r²SCAN+U and HSE06 predicts that Cd1 Cs4 F12 Ni3 (R$\bar{3}$m) has a static permittivity of 6.4.

r²SCAN and r²SCAN+rVV10 predicts that Bi1 La3 S6 (R$\bar{3}$) has a static permittivity of 17.4.